B3LYP-D4/C-PCM with 12 explicit outer waters run on aqueous [Cu(NH3)4]⁺, tetrahedral, singlet finished: mean bond length from Cu to ammonia = 2.135 Å, number of hydrogen bonds donated to the outer waters = 3, number of hydrogen bonds accepted from the outer waters = 0.00